DFT results

| Compound | Symmetry | Functional | Remark | E_form [eV/atom] |
|---|---|---|---|---|
| rhombohedral CuPdSrZn | R3m, no. 160 | vdW-DF-cx | doubtful: it includes the strain energy of another functional's geometry | -0.36 |
| tetragonal Ge4MoNb4TaZr2 | I4mm, no. 107 | r2SCAN meta-GGA | - | -0.47 |
| orthorhombic Cu3Ta | Pmmn, no. 59 | DFT-LDA | doubtful: it includes the strain energy of another functional's geometry | 0.09 |
| rhombohedral Mo3Sn2V3 | R-3, no. 148 | r2SCAN meta-GGA | - | -0.09 |